DFT results

amorphous In-Ga-Zn oxide (In:Ga:Zn = 1:3:6), O atom (bonded to 1 In, 1 Ga and 1 Zn; 2.88 Å from the defect) at an O vacancy holding two H (charge 0; as two H on metals; the missing O was bonded to 2 Ga and 1 Zn; nearest metals Ga at 1.8 Å, Ga at 1.9 Å, Zn at 2.5 Å, Ga at 2.6 Å and Zn at 3.2 Å) by r2SCAN (remark: not checked against measurements; a learned potential made the glass; with the core hole its sign may differ) => initial-state O 1s binding-energy shift (relative to its element's mean in the defect-free film) -0.13 eV, initial-state O 1s binding-energy shift (relative to the same atom without the defect) 0.07 eV
amorphous ternary oxide containing indium and gallium in a mole ratio of 1 to 1, O atom (bonded to 2 In and 1 Ga; 3.73 Å from the defect) at an O vacancy holding two H (charge 0; as two H on metals; the missing O was bonded to 3 Ga; nearest metals Ga at 1.6 Å, Ga at 2.1 Å, Ga at 2.4 Å, In at 3.3 Å and Ga at 3.4 Å) by r2SCAN (remark: not checked against measurements; a learned potential made the glass; includes a lasting rearrangement of the glass; with the core hole its sign may differ) => initial-state O 1s binding-energy shift (relative to its element's mean in the defect-free film) -0.32 eV, initial-state O 1s binding-energy shift (relative to the same atom without the defect) 0.09 eV
amorphous indium gallium zinc oxide with an atomic ratio of In:Ga:Zn = 2:1:2, O atom (bonded to 2 In and 1 Ga; 3.29 Å from the defect) at interstitial H (charge +1; as a hydroxyl; nearest metals In at 2.6 Å, In at 2.7 Å, Ga at 2.7 Å, In at 2.8 Å and In at 3.0 Å) by r2SCAN (remark: not checked against measurements; a learned potential made the glass; without the cell's charged background, about 0.2 eV higher per unit of positive charge; with the core hole its sign may differ) => initial-state O 1s binding-energy shift (relative to its element's mean in the defect-free film) -0.11 eV, initial-state O 1s binding-energy shift (relative to the same atom without the defect) 0.14 eV
amorphous In-Ga oxide (In:Ga = 2:1), O atom (bonded to 2 In and 1 Ga; 3.20 Å from the defect) at interstitial H (charge +1; as a hydroxyl; nearest metals In at 2.5 Å, In at 2.6 Å, In at 2.8 Å, Ga at 2.9 Å and In at 3.0 Å) by r2SCAN (remark: not checked against measurements; a learned potential made the glass; includes a lasting rearrangement of the glass; without the cell's charged background, about 0.2 eV higher per unit of positive charge; with the core hole its sign may differ) => initial-state O 1s binding-energy shift (relative to its element's mean in the defect-free film) -0.46 eV, initial-state O 1s binding-energy shift (relative to the same atom without the defect) 0.08 eV
amorphous indium gallium zinc oxide with an atomic ratio of In:Ga:Zn = 1:2:1, O atom (bonded to 1 In, 1 Ga and 2 Zn; 2.59 Å from the defect) at interstitial H (charge -1; as H on metal; nearest metals Ga at 1.6 Å, Zn at 2.6 Å, Ga at 2.8 Å, Zn at 2.9 Å and In at 3.0 Å) by r2SCAN (remark: not checked against measurements; a learned potential made the glass; usually not the lowest form at this charge; includes a lasting rearrangement of the glass; without the cell's charged background, about 0.2 eV higher per unit of positive charge; with the core hole its sign may differ) => initial-state O 1s binding-energy shift (relative to its element's mean in the defect-free film) -0.21 eV, initial-state O 1s binding-energy shift (relative to the same atom without the defect) -0.10 eV
amorphous ternary oxide containing gallium and zinc in a mole ratio of 2 to 1, O atom (neighbours Ga at 1.82 Å (which has 4 O), Ga at 1.84 Å (4 O), Zn at 2.05 Å (4 O)), undefected host, quenched structure no. 4 by r2SCAN (remark: not checked against measurements; a learned potential made the glass) => initial-state O 1s binding-energy shift (relative to its element's mean in the defect-free film) -0.18 eV
amorphous indium gallium zinc oxide with an atomic ratio of In:Ga:Zn = 1:4:1, O atom (bonded to 1 In and 2 Ga; 2.94 Å from the defect) at interstitial H (charge -1; as a hydroxyl; nearest metals Ga at 2.4 Å, Ga at 2.7 Å, In at 2.8 Å, In at 3.0 Å and Ga at 3.1 Å) by r2SCAN (remark: not checked against measurements; a learned potential made the glass; metals trap two of the electrons, and in HSE06 such forms are almost never as stable as charge +1; without the cell's charged background, about 0.2 eV higher per unit of positive charge; with the core hole its sign may differ) => initial-state O 1s binding-energy shift (relative to its element's mean in the defect-free film) -0.68 eV, initial-state O 1s binding-energy shift (relative to the same atom without the defect) 0.14 eV
amorphous In-Ga oxide (In:Ga = 1:5), O atom (bonded to 2 In and 1 Ga; 3.35 Å from the defect) at an O vacancy holding one H (charge -1; as H on metal; the missing O was bonded to 1 In and 2 Ga; nearest metals Ga at 1.3 Å, Ga at 1.8 Å, In at 2.4 Å, Ga at 3.1 Å and Ga at 3.6 Å) by r2SCAN (remark: not checked against measurements; a learned potential made the glass; the structure isn't a minimum in HSE06; it may ionize in a larger cell; metals trap two of the electrons, and in HSE06 such forms are almost never as stable as charge +1; without the cell's charged background, about 0.2 eV higher per unit of positive charge; with the core hole its sign may differ) => initial-state O 1s binding-energy shift (relative to its element's mean in the defect-free film) -0.69 eV, initial-state O 1s binding-energy shift (relative to the same atom without the defect) -0.39 eV